First-principles data

| Formula | Space group | System | Method | Remark | Result |
|---|---|---|---|---|---|
| C | No. 227 | defect pair of As at a substitutional site and a vacancy, charge +1, spin 1, about D3d symmetry, nucleus: C with 4 C at 1.51 to 1.56 Å, 1.51 Å from the atom with the most spin, mean of 12 alike | hybrid DFT (HSE06) | - | ¹³C isotropic hyperfine parameter a_iso -2.83 MHz; b(¹³C) (where A∥ = a + 2b) 0.99 MHz; spin density integrated over the atom's Voronoi cell 0.010 electrons; s contribution to the site's PAW-sphere spin magnetisation -0.001 electrons; l = 1 component of the spin population in the atom's PAW sphere 0.006 electrons |
| 4H-SiC | - | defect pair of Si on the C site and a C monovacancy, 4H polytype, charge -1, spin 1/2, on the quasi-cubic site of C and the quasi-cubic site of C, about C1 symmetry, nucleus: C with 4 Si at 1.86 to 1.90 Å, 4.79 Å from the atom with the most spin | r2SCAN on HSE06 geometries | in a test radical the isotropic part was over 25% off the all-electron value | ¹³C isotropic hyperfine parameter a_iso 14.3 MHz; b(¹³C) (where A∥ = a + 2b) 2.01 MHz |